At the r2SCAN level, the Σ3 (111)[1-10] symmetric tilt grain boundary in fluorite CoSi2 (remark: not checked against measurements; may include another fault beside the boundary; a lower structure may exist; the cut leaves faces that lie above the crystal's plain ones) shows a work of separation of 3.12 J/m².